[r²SCAN] trigonal LaAuAs (space group P3m1): lattice constant a = 4.402 Å, lattice constant c = 4.299 Å
[PET-MAD-S 1.6 (machine-learned potential)] Si5GeSn4 (space group I-4m2), Al substituting for Si (site 3 of 3), 1 in 15: substitution energy = 0.00 eV
[HSE06] orthorhombic YLuS₃(110) surface (space group Cmcm), 14.3-Å-thick slab: mean distance to the nearest neighbour = 2.612 Å, distance between the film's outermost nuclei = 13.37 Å, shortest distance between two atoms = 2.538 Å
[r2SCAN+D3(BJ)] hexagonal TaTe₂ (tantalum(IV) telluride) (space group P6̄m2): lattice constant a = 3.686 Å, lattice constant c = 27.50 Å, density = 8.954 g/cm³, mean distance to the nearest neighbour = 2.790 Å, mean spacing of the layers = 6.874 Å [expt.: TaTe2 (phase not stated): density 9.4 g/cm³ (monoclinic)]